Calculated properties

Crystal & Symmetry & System & Functional & Result \\
\hline
Hf6NiSe2 & P31m & neutral H interstitial, 27-atom cell & HSEsol & DOS within ~0.4 eV of E$_F$ 0.451 states/eV per atom \\
monoclinic CrAuSe$_4$ & P2/m, no. 10 & point defect V$_{\mathrm{Se}}^{×}$ (next to 2 Cr and 1 Se), 24-atom cell & HSE06 hybrid DFT & calculated width of the largest electronic gap close to E$_F$ 0.275 eV; calculated occupied-unoccupied gap 0.275 eV; total magnetization of the cell 0.000 μB; largest single-site spin moment (m$_{max}$) 3.238 μB \\
Ca$_2$Ir$_2$In & - & (100) film, about 10 Å thick (on the ordered crystal's own axes), with Ba for the outermost Ca & WC & calculated band gap E$_g$ 0.00 eV \\
MgPt2Al & P4/mmm & (110) surface, 6.1 Å film & DFT (PBEsol) & work function φ 4.45 eV \\
CaLaIrCu & Amm2 & (110) surface, 8.6 Å film & DFT (PBEsol) & calculated band gap E$_g$ 0.00 eV \\
Sc5HfN6 & C2/m & (010) surface, 14.2 Å film & DFT (PBEsol) & E$_{surf}$ 2.86 J/m2 \\
CuHg2BS4 & I-4 & - & r²SCAN+rVV10 & m$_e$* 0.11 mₑ \\
trigonal Cs$_2$Y$_2$S$_3$Te & P3m1, no. 156 & - & HSE06 hybrid DFT & calculated width of the largest electronic gap close to E$_F$ 1.708 eV; calculated occupied-unoccupied gap 1.708 eV \\